Simulation summary

| crystal | space group | system | method | result |
|---|---|---|---|---|
| pseudolyonsite (copper(II) orthovanadate) | - | - | r²SCAN+U | frequency of the lowest-lying optical mode 95 cm-1 |
| Sn5SeS4 | Ama2 | - | DFT (r2SCAN) | average volume per atom 26 Å^3/atom |
| Ba3Si4H2 | C2/c | (110) surface | DFT (r2SCAN) | ionization energy 3.9 eV |
| NaY3Se4 | Pm-3m | - | DFT (r2SCAN) | average volume per atom 24 Å^3/atom |